[DFT (PBEsol)] Sr2TiSnO6 in I4/m, No. 87: average volume per atom = 13 Å³/atom
[DFT-LDA] SnBiInTe4, sheet, +0.75% biaxial strain in its plane (remark: doubtful): electron affinity (EA) = 4.8 eV
[r2SCAN+rVV10] 2H graphite (carbon), biaxially strained by +3% in the (0001) plane (remark: without LO-TO splitting): highest phonon wavenumber at q = 0 (without LO–TO splitting) = 1404 cm^-1 [observed: unstrained C (graphite, P63/mmc): highest zone-centre phonon 1587 cm⁻¹ (single crystal, E1u mode, infrared-active)]
[DFT (PBEsol)] wurtzite ZnTe in P63mc: mass per unit volume = 5.742 g cm⁻³, mean nearest-neighbour distance = 2.625 Å, unit-cell parameter a = 4.278 Å, lattice parameter c = 7.042 Å, average distance from the Zn site to its 4 nearest neighbors = 2.627 Å [observed: a = 4.31, c = 7.09 Å (wurtzite, 298 K); ZnTe (zincblende, F-43m): density 5.6 g/cm³ (300 K)]
[DFT (PBE)] Fe7Ge4 in P-6m2, No. 187, biaxially strained by -0.5% in the (11-20) plane: average volume per atom = 13 Å³/atom
[DFT (PBE)] RuGeO4 in Cmmm, No. 65: near-Fermi-level density of states (DOS, window half-width ≈ 0.2 eV) = 0.549 states/eV per atom
[HSE06@PBE] WMoS4, sheet, on the lattice of WMoSe4: VBM depth below vacuum = 5.8 eV
[DFT-LDA] SnSSe, 2D sheet: VBM depth below vacuum = 6.3 eV
[r2SCAN+rVV10] Ga2AlP3 in P3m1, No. 156: calculated E_g^dir = 2.398 eV
[DFT-LDA] FeNiB2 in P2/c, No. 13 (remark: doubtful: it includes the strain energy of another functional's geometry): formation energy = -0.5 eV atom⁻¹
[DFT-LDA] YScTa2O8 in P2, No. 3, -0.75% uniaxial strain parallel to [100]: energy relative to the unstrained structure = 0.212 meV per atom, axial stress under uniaxial loading (tensile positive) = -1.086 GPa
[vdW-DF2] PtSeTe in P3m1, at 1 GPa (remark: doubtful: it relaxed to a cell whose proportions differ from the given one's by over 8%): lowest optical-branch frequency at the BZ center (negative for an imaginary mode) = 113.4 cm^-1